Calculated properties

With r2SCAN, we obtain for Ga2TeS2 in I41md a formation energy per atom of -0.69 eV atom⁻¹.

With r2SCAN, we obtain for Cs2SiTe3 in C2/m a formation energy per atom of -0.86 eV atom⁻¹.

Calculations on r-boron nitride in R3m with HSE06+D3 yield a formation energy per atom of -1.35 eV atom⁻¹. Measurements on it find a formation enthalpy of -247.6 kJ/mol (r-BN (rhombohedral), 298 K, derived from measured w-BN to r-BN transformation enthalpy, transformation enthalpy calorimetry).

With r2SCAN, we obtain for SrZn$_{2}$O$_{3}$ in Immm a formation energy per atom of -2.06 eV atom⁻¹.